vacant oxygen site near the boundary between (11-20)-oriented ZnO and its amorphous Al2O3 overlayer, 0.5 Å into the ZnO from interface 1, total charge +1, reaction: H in the O vacancy → the vacancy + H on a nearby anion / HSE06 (remark: one path at one site in one model; not checked against measurements) / barrier for the forward reaction: 1.78 eV / back-reaction barrier, Eb,rev: 0.75 eV / energy difference between final and initial states, E_f − Ei: 1.03 eV
the reaction CC(O)CC(C)O* → CC(O)CCO* + C* on Mo(321) / harmonic transition-state theory on optB88-vdW//rev-vdW-DF2 (remark: the same calculation in rev-vdW-DF2 missed its lab check on barriers) / log10 of the forward rate constant in s⁻¹ at 200 °C: 1.1 / log10 of the forward rate constant in s⁻¹ at 300 °C: 3.3 / log10 of the forward rate constant in s⁻¹ at 400 °C: 4.8 / log10 of the reverse rate constant in s⁻¹ at 300 °C, per site at unit coverages: 2.2
[Ru(NH2OH)3(H2O)3]3+ (solvent: water), octahedral, doublet, ligand bound by 2 O on N and 1 amine N, protonated at O on N and amine N ×2; ligand, in any protonation state: hydroxylamine / B3LYP-D4/C-PCM with 12 explicit outer waters / mean bond length from Ru to the ligand's O on N: 1.978 Å / average distance from ruthenium to the coordinated amino nitrogen: 2.071 Å / mean bond length ⟨Ru–Ow⟩: 2.107 Å / hydrogen-bond number NHB (donor: solute, acceptor: outer waters): 11 / no. of H-bonds accepted from outer H₂O: 3
InGaZnO4 with an amorphous structure, Zn atom (bonded to 4 O; 3.93 Å from the defect) at an O vacancy holding one H (charge -1; as H on metal; the missing O was bonded to 3 In and 1 Ga; nearest metals In at 2.1 Å, In at 2.3 Å, Ga at 2.4 Å, In at 2.6 Å and Ga at 3.7 Å) / r2SCAN (remark: not checked against measurements; a learned potential made the glass; metals trap two of the electrons, and in HSE06 such forms are almost never as stable as charge +1; without the cell's charged background, about 0.2 eV higher per unit of positive charge; with the core hole its sign may differ) / Zn 1s binding energy shift without final-state effects, relative to the Zn average in the defect-free film: 0.19 eV / initial-state Zn 1s core-level binding energy shift relative to the same atom in the defect-free structure: 0.09 eV
a-Al2O3 with an OH site density of 7.2 sites/nm², reaction OH* + OctPO3H2 → C8H18O3P* + H2O (OctPO3H2 = octylphosphonic acid), 2.22 nm² cell / HSE06-D3(BJ)//r2SCAN+rVV10 (remark: not checked against measurements; one patch of a glass that a learned potential made; other bonds change too; the path is probably at a poor site; the slab has a lower form) / energy of the adsorbed products relative to the separated reactants: -1.79 eV / overall reaction energy, separated reactants to separated products: -1.30 eV / byproduct desorption energy, E_des: 0.49 eV
gaseous SeHEt⁺, doublet, cation of: ethylhydridoselenium / ωB97X-D3(BJ) / energy of zero-point vibrations: 1.992 eV
InP (110) surface, bare before adsorption, with 2.7 × 10¹⁴ Cl atoms/cm² adsorbed, removal of one surface atom as InCl(g), 1.47 nm² cell / HSE06//r2SCAN+rVV10 (remark: not checked against measurements; a rebuilt layer, which a real surface needn't reach; an upper bound) / energy cost of removal at the easiest site found, with any ligands abstracted from the surface: 2.17 eV
θ-TaN(0001), with a full layer of NH in the places of the next N, surface N atom (bonded to 6 Ta; 2.7 Å below the surface's top heavy atom; one of 12 alike) / PBEsol ΔSCF on r2SCAN+rVV10 geometries (remark: its lab check passed, but had no case like this; an idealized termination; the slab is probably too thin, so it may be 0.4 eV off) / binding energy Eb of the nitrogen 1s level with respect to the Fermi energy after calibration to one experimental line: 397.52 eV / ΔEB(N 1s) relative to the substrate line: -0.70 eV
clean TiN (100) facet, reaction [C4H9O3P]H* + Mo(NtBu)2(NMe2)2 → [C4H9O3P]Mo(NtBu)2(NMe2)* + HNMe2 (Mo(NtBu)2(NMe2)2 = bis(tert-butylimido)bis(dimethylamido)molybdenum) at a full inhibitor layer of butylphosphonic acid (bound by BuPO3H2 → PC4H10O3* + ½ H2; 5.6 per nm²), less one molecule per cell,, 1.78 nm² cell / r2SCAN+rVV10 (remark: not checked against measurements; from a constrained structure, not a true saddle) / TS energy relative to separated reactants: 3.62 eV / activation barrier from the adsorbed state: 4.34 eV
a-In–Ga–Zn–O with cation ratio In:Ga:Zn = 2:1:2, O atom (of a hydroxyl; neighbours In at 2.21 Å (which has 5 O), In at 2.25 Å (6 O); H at 0.968 Å; 0.97 Å from the defect) at interstitial H (charge -1; as a hydroxyl; nearest metals In at 2.6 Å, In at 2.6 Å, Zn at 2.7 Å, Zn at 2.8 Å and Zn at 3.0 Å) / HSE06 ΔSCF on r2SCAN geometries (remark: a learned potential made the glass; it may ionize in a larger cell; metals trap two of the electrons, and in HSE06 such forms are almost never as stable as charge +1; includes a lasting rearrangement of the glass; without the cell's charged background, about 0.2 eV higher per unit of positive charge) / XPS chemical shift ΔEb of the O 1s level relative to its mean in the defect-free film: 1.25 eV
monoclinic (P21/c) ZrO2 with Al on 3.12% of the cation sites, Y on 3.12% of the cation sites and compensating vacancies on 1.56% of the O sites, stress-free, one quasi-random Zr30AlYO63 cell / r2SCAN+rVV10 / mean static k value at fixed strain: 19.6 / minimum principal static dielectric constant (clamped, constant strain): 16.6 / median principal value of the static relative permittivity tensor, constant strain: 20.6 / largest eigenvalue of the static dielectric tensor at fixed strain: 21.6
4H-SiC (P63mc), Mg on Si's site next to a vacancy of Si, 4H polytype, charge +1, spin 3/2, on the quasi-cubic site of Si and the quasi-cubic site of Si, about C1 symmetry, nucleus: C with 3 Si at 1.85 to 1.87 Å and 1 Mg at 2.20 Å, 3.06 Å from the atom with the most spin / HSE06 (remark: a state with opposed spins is lower; the ground state is unsure) / smallest-magnitude principal value of the ¹³C hyperfine tensor: 0.95 MHz / A(¹³C) principal value (second largest in magnitude): 2.02 MHz / largest-magnitude principal value of the ¹³C hyperfine tensor: 51.6 MHz / part of the ¹³C hyperfine constant a_iso due to core-electron spin polarization: -19.6 MHz
a-In–Ga–Zn–O with cation ratio In:Ga:Zn = 5:1:6, O atom (bonded to 1 In, 1 Ga and 1 Zn; 3.81 Å from the defect) at an O vacancy holding one H (charge -1; as H on metal; the missing O was bonded to 1 In, 1 Ga and 1 Zn; nearest metals Ga at 1.6 Å, In at 2.2 Å, Zn at 2.9 Å, In at 3.3 Å and In at 3.5 Å) / r2SCAN (remark: not checked against measurements; a learned potential made the glass; it may ionize in a larger cell; metals trap two of the electrons, and in HSE06 such forms are almost never as stable as charge +1; without the cell's charged background, about 0.2 eV higher per unit of positive charge; with the core hole its sign may differ) / O 1s binding energy shift without final-state effects, relative to the O average in the defect-free film: -0.07 eV / initial-state O 1s core-level binding energy shift relative to the same atom in the defect-free structure: 0.05 eV
KAu5 (P6/mmm, #191), r2SCAN structure / LAK + Boltzmann transport with a constant mean free path (remark: not checked against measurements) / Δρ⊥/ρ0 (orbital, averaged over three axes, Bλ = 100 T·nm): 2.3 % / Δρ⊥/ρ0 (orbital, averaged over three axes, Bλ = 1000 T·nm): 49 % / longitudinal orbital magnetoresistance Δρ/ρ at Bℓ = 100 T nm, averaged over three axes: 1.1 % / longitudinal orbital magnetoresistance Δρ/ρ at Bℓ = 1000 T nm, averaged over three axes: 19 %
the reaction OSiO* → SiO* + O* on Rh(111) / r2SCAN+rVV10//rev-vdW-DF2 (remark: the same calculation in rev-vdW-DF2 missed its lab check; the slab's lower magnetic state isn't used) / intrinsic activation energy of the surface step, from the adsorbed reactant: 0.76 eV
gaseous CH3SO / ωB97M-V//ωB97X-D3(BJ) (remark: not checked against measurements) / adiabatic electron affinity Eea: 0.97 eV
elemental silicon, platinum substitutional, charge -1, spin 1/2, about C1 symmetry, nucleus: Pt with 4 Si at 2.31 to 2.34 Å, part of the defect and with the most spin / r2SCAN on HSE06 geometries (remark: not the lowest state that a search found; the ground state is unsure) / Voronoi spin population of the atom: 0.214 electrons
gallium monoarsenide, silicon substituting for arsenic, charge -1 / r2SCAN (remark: such values missed their lab check, which had only other elements; one k-point can split like atoms by about 0.3 eV) / initial-state Ga 2p core-level shift (CLS) in binding energy vs. pristine bulk, mean over 4 atoms 2.4 Å from the defect centre: -0.69 eV
reaction Al(iPr-amd)(CH3)2* → Al(iPr-amd)(CH3)* + CH3* on Al/Co-terminated CoAl(110), iPr-amd: N,N'-diisopropylacetamidinate / optB88-vdW//rev-vdW-DF2 (remark: this method puts whole depositions too far uphill) / reaction energy with each species adsorbed separately: -0.76 eV
hcp caesium, r2SCAN structure / r2SCAN + spin-orbit coupling + Boltzmann transport with a constant relaxation time (remark: the same calculation in r2SCAN missed its lab check on Hall coefficients for a constant mean free path) / ordinary RH at 295 K (H ∥ a, low-field limit, negative if electron-like): -7.74 ×10⁻¹⁰ m³/C / 295 K low-field ordinary Hall coefficient (B along c, electrons negative, holes positive): -7.32 ×10⁻¹⁰ m³/C / directional mean of the ordinary Hall coefficient for ωcτ ≪ 1 at 295 K (RH < 0 for electrons): -7.60 ×10⁻¹⁰ m³/C
the aqueous cleavage of the Si-Si bond of Si(OH)3-SiH3 (a cluster model of silicon) by water, 1 further explicit water, in pure water, associative path / LC-ωPBE-D3(BJ)/SMD//B3LYP-D4 (remark: this method missed its lab check; the change with temperature is unreliable) / log10 of the pseudo-first-order Eyring rate constant per bond in s⁻¹ at 80 °C in pure water: -7.4 / log10 of the pseudo-first-order Eyring rate constant per bond in s⁻¹ at 160 °C in pure water: -4.8
SiClBrI⁻ formation by electron attachment to gas-phase SiHClBrI with loss of a neutral hydrogen atom / ωB97M-V//ωB97X-D3(BJ) (remark: not checked against measurements) / thermochemical threshold Eth(0 K): 0.51 eV
Cu(111) (clean surface), surface Cu atom (bonded to 9 Cu, and to Cl of the adsorbate; 0.1 Å above the adsorbate-free surface's top heavy atom; one of 4 alike) beside reacted Al2Cl6 (split into Al2Cl5 (on Cu) and Cl (on Cu)), coverage 1.14 per nm² / RPBE ΔSCF on r2SCAN+rVV10 geometries (remark: its lab check passed, but had no case like this; other products may be lower) / binding energy Eb of the copper 2p3/2 level with respect to the Fermi energy after calibration to one experimental line: 932.56 eV / ΔEB(Cu 2p3/2) relative to the substrate line: -0.25 eV
reaction Ru(C6H6)(chd)* + O* → Ru(cyclo[CCHCHCHCHCH])(chd)* + OH* on Ru(0001) precovered with 5.0 O per nm², 1.59 nm² cell, chd: 1,3-cyclohexadiene / harmonic transition-state theory on optB88-vdW//rev-vdW-DF2 (remark: the same calculation in rev-vdW-DF2 missed its lab check on clean surfaces' barriers; the barrier may be too high, as the path starts above the reactants' lowest state; a lower path, on which other bonds change too, may exist; may be too fast, as any rise to the separated fragments isn't counted) / log10 of the forward reaction rate per site in s⁻¹ at unit coverages and 200 °C: -3.7 / log10 of the forward reaction rate per site in s⁻¹ at unit coverages and 300 °C: -0.7 / log10 of the forward reaction rate per site in s⁻¹ at unit coverages and 400 °C: 1.3